First-principles data

Cu2CdSiSe3S (space group Cm), (11-2) surface, ending in Se over Si, from the bulk band edges | DFT-r2SCAN | ionization potential: 5.18 eV
Sr<sub>2</sub>Cu<sub>2</sub>CoO<sub>2</sub>Se<sub>2</sub> (space group No. 139), (0 0 1) face, outermost layer half a layer of Cu, subsurface Se, from the bulk band edges | DFT-HSE06 | ionization potential: 5.57 eV
alpha-TeO2 (space group P41212), (100) surface, ending in Te over O, from the bulk band edges | DFT-HSE06 | ionization potential: 6.48 eV
Ba<sub>4</sub>HfTi<sub>3</sub>O<sub>12</sub> (space group No. 107), (1 1 0) face, outermost layer half a layer of O, subsurface Ba<sub>2</sub>Ti<sub>2</sub>O<sub>2</sub>, from the bulk band edges | DFT-r2SCAN | ionization potential: 6.07 eV